* FePS3, nanosheet: WC work function φ 4.87 eV
* niobium tungsten selenide (NbWSe4), nanosheet, in-plane εxx = εyy = +1.5%: LDA work function φ 5.67 eV
* vanadium selenide (VSe2), nanosheet, in-plane εxx = εyy = +1%: r²SCAN (remark: not the ground state; doubtful) work function φ 5.44 eV
* HfSnSeS3, nanosheet: PBEsol work function φ 6.18 eV
* ruthenium selenide (Ru3Se4), nanosheet, same cell size and shape as Mo3Se4: PW91 work function φ 4.03 eV
* C, sheet: r²SCAN (remark: doubtful) work function φ 4.27 eV
* HfVSe2Te2, nanosheet, uniaxial strain of +2% parallel to the shortest primitive vector, no Poisson relaxation: PBE (remark: doubtful) work function φ 5.22 eV
* molybdenum selenide (MoSe2), nanosheet: rSCAN work function φ 5.38 eV